Calculated properties

[optB86b-vdW] Na2Ag4NbBiTe8 (space group Amm2) (remark: doubtful: it includes the strain energy of another functional's geometry): enthalpy of mixing ΔH_mix from the I-42m end members NaAg2NbTe4 and NaAg2BiTe4 = 4.110 meV atom⁻¹